Task: estimate the r2SCAN+U+rVV10 result for NH₄CoBr₃ (P-1).
Answer: mean Bader charge (N) -1.14 e, mean Bader charge (H) 0.49 e, mean Bader charge (Co) 1.13 e and mean Bader charge (Br) -0.65 e

Task: estimate the r²SCAN result for ZrIr2 (I41/amd).
Answer: mean Bader charge (Zr) 1.76 e and mean Bader charge (Ir) -0.88 e

Task: estimate the r²SCAN result for Ti₄WIr₃ (P4/mmm).
Answer: mean Bader charge (Ti) 1.46 e, mean Bader charge (W) -1.09 e and mean Bader charge (Ir) -1.58 e

Q: What does r²SCAN give for CaGa₄Al₂ (Cmcm)?
A: The mean Bader charge (Ca) is 1.37 e, the mean Bader charge (Ga) is -0.94 e and the mean Bader charge (Al) is 1.20 e.

Task: estimate the r²SCAN result for TbZnB₅O₁₀ (P2₁/c).
Answer: mean Bader charge (Tb) 2.31 e, mean Bader charge (Zn) 1.42 e, mean Bader charge (B) 2.43 e and mean Bader charge (O) -1.59 e

Q: What does r²SCAN give for ZnAl (P4/nmm)?
A: The mean Bader charge (Zn) is -0.29 e and the mean Bader charge (Al) is 0.29 e.

Task: estimate the r2SCAN+U result for Mn2TeO6 (Pbcm).
Answer: mean Bader charge (Mn) 1.90 e, mean Bader charge (Te) 3.43 e and mean Bader charge (O) -1.20 e

Q: What does r²SCAN give for ScInO (R-3m)?
A: The mean Bader charge (Sc) is 1.87 e, the mean Bader charge (In) is -0.46 e and the mean Bader charge (O) is -1.41 e.

Task: estimate the r²SCAN result for Zr₂CSe (R3m).
Answer: mean Bader charge (Zr) 1.73 e, mean Bader charge (C) -2.19 e and mean Bader charge (Se) -1.27 e

Q: What does r²SCAN give for Nb2VRu (P4/mmm)?
A: The mean Bader charge (Nb) is 0.58 e, the mean Bader charge (V) is 0.34 e and the mean Bader charge (Ru) is -1.49 e.

Q: What does r²SCAN give for Ag₅In₂Sn₂ (P-1)?
A: The mean Bader charge (Ag) is -0.15 e, the mean Bader charge (In) is 0.30 e and the mean Bader charge (Sn) is 0.08 e.

Task: estimate the r²SCAN result for V₂FePt (P4/mmm).
Answer: mean Bader charge (V) 0.95 e, mean Bader charge (Fe) -0.81 e and mean Bader charge (Pt) -1.08 e

Task: estimate the r²SCAN result for Zr₅Si₃Bi (P6₃/mcm).
Answer: mean Bader charge (Zr) 1.19 e, mean Bader charge (Si) -1.70 e and mean Bader charge (Bi) -0.87 e

Task: estimate the r²SCAN result for Na2SrEuF8 (I-4m2).
Answer: mean Bader charge (Na) 0.92 e, mean Bader charge (Sr) 1.72 e, mean Bader charge (Eu) 2.46 e and mean Bader charge (F) -0.75 e

Task: estimate the r²SCAN result for Zr₃In₃Al₂ (P-62m).
Answer: mean Bader charge (Zr) 1.02 e, mean Bader charge (In) -0.54 e and mean Bader charge (Al) -0.71 e

Task: estimate the r²SCAN result for In₆Ga₇ (R-3m).
Answer: mean Bader charge (In) 0.14 e and mean Bader charge (Ga) -0.12 e

Task: estimate the r²SCAN result for Ag4SiS4 (C2).
Answer: mean Bader charge (Ag) 0.43 e, mean Bader charge (Si) 2.65 e and mean Bader charge (S) -1.09 e

Task: estimate the r2SCAN+U result for NpZrO₃ (Pmc2₁).
Answer: mean Bader charge (Np) 1.97 e, mean Bader charge (Zr) 2.20 e and mean Bader charge (O) -1.39 e

Task: estimate the r2SCAN+rVV10 result for Cs₅U₂S₄AtCl₈ (Immm).
Answer: mean Bader charge (Cs) 0.85 e, mean Bader charge (U) 2.24 e, mean Bader charge (S) -0.54 e, mean Bader charge (At) -0.75 e and mean Bader charge (Cl) -0.73 e

Q: What does r²SCAN give for MgSn₂ (Fddd)?
A: The mean Bader charge (Mg) is 1.49 e and the mean Bader charge (Sn) is -0.74 e.

Q: What does r2SCAN+U give for LiCeO2 (P21/c)?
A: The mean Bader charge (Li) is 0.88 e, the mean Bader charge (Ce) is 2.05 e and the mean Bader charge (O) is -1.46 e.

Q: What does r2SCAN+rVV10 give for CrGeTe4 (Imma)?
A: The mean Bader charge (Cr) is 0.95 e, the mean Bader charge (Ge) is 0.42 e and the mean Bader charge (Te) is -0.34 e.

Task: estimate the r²SCAN result for Mg₂Nb₂Ir₃ (R-3m).
Answer: mean Bader charge (Mg) 1.55 e, mean Bader charge (Nb) 1.44 e and mean Bader charge (Ir) -1.99 e

Task: estimate the r²SCAN result for YPSe (Pnma).
Answer: mean Bader charge (Y) 1.89 e, mean Bader charge (P) -0.62 e and mean Bader charge (Se) -1.26 e